Formula, Space group, Method, Mean free path of electrons at 300 K [nm]
DyZnGa, No. 186, "phonons alone in r2SCAN, at 300 K", 27.6